Calculations on LuScO3 [Pnma] with r2SCAN yield an energy of formation of -3.8 eV/atom.
Calculations on ordered CoTe₀.₅Se₀.₅ [Pmmn] with r2SCAN+rVV10 yield an energy of formation of -0.1 eV/atom.
Calculations on Ga₄W₂Y [I4/mmm] with r2SCAN yield an energy of formation of -0.3 eV/atom.
Calculations on InGaTe2 [Cm] with r2SCAN yield an energy of formation of -0.5 eV/atom.
With PBE, we obtain for Eu₅Ge₃ [I4/mcm] an energy of formation of -0.7 eV/atom.
Calculations on Li4SmMg4Cd [P4/m] with r2SCAN yield an energy of formation of -0.1 eV/atom.
With r2SCAN+U, we obtain for K2NiMnF6 [I4/mmm] an energy of formation of -2.9 eV/atom.
With PBE, we obtain for full-Heusler GaCrCo₂ an energy of formation of -0.1 eV/atom.
Calculations on Na₂MnC₂O₆ [R3̄m] with r2SCAN+U yield an energy of formation of -1.9 eV/atom.
With r2SCAN, we obtain for ordered Sn₀.₆Ge₀.₄O₂ [P2₁/c] an energy of formation of -1.8 eV/atom.
Calculations on Mn2CrHf2N5 [R3m] with HSE06+D3 yield an energy of formation of -1.2 eV/atom.
With r2SCAN, we obtain for Mo₆Li₃S₈ [R3] an energy of formation of -1.0 eV/atom.
With r2SCAN+rVV10, we obtain for CdI2-type MnI₂ an energy of formation of -0.8 eV/atom. Experiment gives MnI2 (P-3m1) a formation enthalpy of -58 kcal/mol (298 K).
With r2SCAN+rVV10, we obtain for CoTeBr [P3m1] an energy of formation of -0.3 eV/atom.
Calculations on NiNa₄O₄ [Cmcm] with r2SCAN yield an energy of formation of -1.3 eV/atom.
Calculations on LaHBr₂ [P6₃/mmc] with rev-vdW-DF2 yield an energy of formation of -1.7 eV/atom.